DFT results

At the PBE+D3(BJ) level, ZrSeS (P3m1) shows a mh* (harmonic average over directions) of 0.305 mₑ.

According to LAK, SnTiBa₂O₆ (P4/mmm) (P = 4 GPa) (remark: doubtful) has a mh* (harmonic average over directions) of 1.176 mₑ.

According to r2SCAN, Ge2Si3 (C2/m) (-2% biaxial strain in the (001) plane) has a mh* (harmonic average over directions) of 0.178 mₑ, an energy relative to the unstrained structure of 10.58 meV per atom and a mean in-plane stress σ∥ (positive = tensile) of -3.943 GPa.

According to revPBE+D3(BJ), SnPbPAs (R3m) has a mh* (harmonic average over directions) of 0.396 mₑ.